Computed values

ZnSrLiF6 in No. 149, (11-20) surface, 5.1 Å film | PET-MAD-S 1.6 (machine-learned potential) | surface energy: 0.49 J/m2
MgVGe in P4/nmm, neutral V vacancy, 24-atom cell, from the pure elements | r²SCAN+D3(BJ) | formation energy: 2.24 eV
AlCaAsO in No. 186 | GGA-PBEsol | volume: 18.3 Å³/atom
Ni2Ca in No. 194, (10-10) surface, 4.3 Å film | GGA-PBEsol | mean distance to the nearest neighbour: 2.508 Å | distance between the film's outermost nuclei: 3.317 Å | shortest distance between two atoms: 2.257 Å
ScInAl2N4 in C2/m, (010) surface, 7.6 Å film | r²SCAN | mean distance to the nearest neighbour: 2.018 Å | distance between the film's outermost nuclei: 6.476 Å | shortest distance between two atoms: 1.895 Å
Zr6SiSb2 in P31m, Nb substituting for Zr (12-fold site), 1 in 18 | HSE | density of states within about 0.4 eV of the Fermi level: 0.500 states/eV per atom
beta-molybdenum digermanide, substitutional Mn impurity at the Ge site, 25% Mn | OFR2 | density of states within about 0.4 eV of the Fermi level: 0.549 states/eV per atom | spin polarisation near the Fermi level: 52.11 % | net spin moment of the cell: 3.141 μB | largest spin moment on one atom: 3.272 μB
La2IrAg in R-3m, (11-20) surface, 12.6 Å film | HSE (remark: doubtful: it includes the strain energy of another functional's geometry) | surface energy: 0.89 J/m2
MnFeB3 in Cmcm, (001) surface, 5.9 Å film | r²SCAN+rVV10 | work function: 5.20 eV
AlZnNO in No. 29 | LDA | volume: 10.7 Å³/atom
Co2TaTi in No. 123, neutral Ti antisite on the Ta site, 32-atom cell | AM05 | density of states within about 0.4 eV of the Fermi level: 0.867 states/eV per atom
Rh5HfY4 in No. 123, (110) surface, 9.4 Å film | r²SCAN+D3(BJ) | calculated band gap: 0.00 eV
ZrHf2S4Se2 in No. 8 | LDA | calculated smallest direct gap: 0.821 eV
KNa7O4 in P3m1 | HSE | electron effective mass: 0.42 m_e
Pt2HfS3Se3 in No. 8, sheet, 1 layer | rVV10 | formation energy: -0.60 eV/atom
MgScIrNi in F-43m, (110) surface, 4.4 Å film | r²SCAN | density of states within about 0.2 eV of the Fermi level: 0.420 states/eV per atom